Calculated properties

orthorhombic CoSnZn [Ama2] / TM / density of states within about 0.2 eV of the Fermi energy 0.561 states/eV per atom
U2N2Te [#139], (101) surface, thickness t = 11.0 Å / DFT-r2SCAN / density of states within about 0.2 eV of the Fermi energy 0.503 states/eV per atom / spin polarization P close to the Fermi level 100 % / maximum site-projected spin moment 1.714 μ_B
HfTa2Ge2 [P4/mbm] / DFT-PBEsol / density of states within about 0.2 eV of the Fermi energy 0.259 states/eV per atom
CrB [Cmcm], (100) surface, 8.7 Å film / DFT (LDA) / density of states within about 0.2 eV of the Fermi energy 0.801 states/eV per atom
orthorhombic AlGa<sub>2</sub>Ru<sub>3</sub> [Cmmm] / DFT-r2SCAN / density of states within about 0.2 eV of the Fermi energy 0.815 states/eV per atom
orthorhombic Nb<sub>4</sub>Ni(010) slab [Fmmm], slab thickness = 4.3 Å / DFT-PBEsol / density of states within about 0.2 eV of the Fermi energy 1.348 states/eV per atom
Rh8Sn [I4/mmm] / LDA (VWN) / density of states within about 0.2 eV of the Fermi energy 1.601 states/eV per atom
Ir3Ni [P-6m2] / MS-B86bl / density of states within about 0.2 eV of the Fermi energy 1.338 states/eV per atom / Fermi-surface average of v<sub>F</sub> 3.425 10⁵ m/s
trigonal Co<sub>4</sub>Pd(10-11) slab [P-3m1], slab thickness = 8.8 Å / BEEF-vdW / density of states within about 0.2 eV of the Fermi energy 1.032 states/eV per atom / spin polarization P close to the Fermi level -73.17 % / maximum site-projected spin moment 1.889 μ_B
tetragonal Al<sub>2</sub>Co<sub>3</sub>Mo(101) slab [P4/mmm], slab thickness = 7.9 Å / DFT (LDA) / density of states within about 0.2 eV of the Fermi energy 0.844 states/eV per atom
monoclinic Al<sub>6</sub>NiTi(010) slab [C2/m], slab thickness = 9.8 Å / DFT (LDA) / density of states within about 0.2 eV of the Fermi energy 0.600 states/eV per atom
hexagonal Mg<sub>2</sub>Pd<sub>3</sub>Sn<sub>3</sub>(11-20) slab [P6<sub>3</sub>/mcm], slab thickness = 7.9 Å / DFT-r2SCAN (remark: doubtful) / density of states within about 0.2 eV of the Fermi energy 0.498 states/eV per atom
tetragonal ordered In<sub>0.5</sub>Ga<sub>0.5</sub>As<sub>0.5</sub>Sb<sub>0.5</sub>(110) slab [P4mm], slab thickness = 8.1 Å / DFT-HSE06 / density of states within about 0.2 eV of the Fermi energy 0.118 states/eV per atom
tetragonal Au<sub>4</sub>Sc(001) slab [I4/m], slab thickness = 6.0 Å / HSE03 (remark: doubtful) / density of states within about 0.2 eV of the Fermi energy 0.355 states/eV per atom
trigonal Al<sub>3</sub>Ru<sub>6</sub>TaTi<sub>2</sub>(10-10) slab [P-3m1], slab thickness = 11.1 Å / r²SCAN+SOC / density of states within about 0.2 eV of the Fermi energy 0.433 states/eV per atom
monoclinic HfSTe<sub>5</sub>Zr<sub>2</sub> [Cm], isolated sheet, 1-layer slab / optB88-vdW / density of states within about 0.2 eV of the Fermi energy 0.231 states/eV per atom
rhombohedral C<sub>4</sub>Hf<sub>2</sub>TiW [R3m] / DFT-PBEsol / density of states within about 0.2 eV of the Fermi energy 0.251 states/eV per atom / modulus of rigidity (Hill average) 204.7 GPa / E<sub>VRH</sub> 495.5 GPa / elastic constant C<sub>11</sub> 549.8 GPa / elastic constant C<sub>12</sub> 130.0 GPa / elastic constant C<sub>13</sub> 170.4 GPa
IrRhSnZn, (110) slab, thickness: approx. 9 Å / DFT-HSE06 / density of states within about 0.2 eV of the Fermi energy 0.404 states/eV per atom
cubic AlIrMn<sub>2</sub>(110) slab [F-43m], slab thickness = 8.3 Å / DFT-PBEsol (remark: doubtful) / density of states within about 0.2 eV of the Fermi energy 0.890 states/eV per atom / spin polarization P close to the Fermi level 22.71 % / maximum site-projected spin moment 3.394 μ_B
CuIr, (110) slab, t<sub>film</sub> ≈ 8 Å, surface ∥ parent {110}_tet, Ag replacing the outermost Cu / DFT (LDA) / density of states within about 0.2 eV of the Fermi energy 1.064 states/eV per atom
tetragonal Co<sub>2</sub>CsP<sub>2</sub>(101) slab [I4/mmm], slab thickness = 14.1 Å / DFT (LDA) / density of states within about 0.2 eV of the Fermi energy 0.565 states/eV per atom / maximum site-projected spin moment 0.000 μ_B
Ti5In4Al [P4/mmm], (101) surface, 11.6 Å film / DFT (LDA) / density of states within about 0.2 eV of the Fermi energy 0.961 states/eV per atom
tetragonal CaSbSc [I4/mmm] / DFT-PBEsol / density of states within about 0.2 eV of the Fermi energy 1.190 states/eV per atom
orthorhombic Ni<sub>4</sub>P<sub>2</sub>Sr [Cmmm] / DFT-PBEsol / density of states within about 0.2 eV of the Fermi energy 0.826 states/eV per atom / modulus of rigidity (Hill average) 38.89 GPa / E<sub>VRH</sub> 101.8 GPa / ν (Hill average) 0.309 / aggregate compressional wave velocity V<sub>P</sub> 4.729 km s⁻¹ / transverse wave speed c<sub>T</sub> in a polycrystalline solid 2.486 km s⁻¹
orthorhombic OTi<sub>2</sub>Zn [Cmcm] / DFT-PBEsol / density of states within about 0.2 eV of the Fermi energy 0.720 states/eV per atom
rhombohedral Rh<sub>2</sub>Sn<sub>4</sub>Zn(10-11) slab [R-3m], slab thickness = 7.4 Å / DFT-r2SCAN / density of states within about 0.2 eV of the Fermi energy 0.487 states/eV per atom
trigonal AsS<sub>2</sub>Y<sub>3</sub>(11-20) slab [P-3m1], slab thickness = 3.9 Å / DFT-r2SCAN (remark: doubtful) / density of states within about 0.2 eV of the Fermi energy 0.681 states/eV per atom
tetragonal CoNi<sub>2</sub>W(100) slab [I4/mmm], slab thickness = 5.2 Å / HSE03 (remark: doubtful: the cells may be in different spin or electronic states, so their differences needn't come from the stated change) / density of states within about 0.2 eV of the Fermi energy 0.480 states/eV per atom
Pt<sub>2</sub>Sc<sub>3</sub>, (10-10) slab, thickness of about 12 Å, with substitution of the outermost Pt by Ag / DFT-PBEsol / density of states within about 0.2 eV of the Fermi energy 0.943 states/eV per atom
orthorhombic Au<sub>3</sub>Yb [Pmmn] / DFT-r2SCAN (remark: doubtful) / density of states within about 0.2 eV of the Fermi energy 2.219 states/eV per atom
tetragonal Ag<sub>2</sub>CaGeSi(100) slab [I4mm], slab thickness = 6.4 Å / DFT (LDA) / density of states within about 0.2 eV of the Fermi energy 0.363 states/eV per atom
tetragonal B<sub>2</sub>Ta<sub>2</sub>W(100) slab [P4/mbm], slab thickness = 12.1 Å / DFT-PBEsol / density of states within about 0.2 eV of the Fermi energy 0.472 states/eV per atom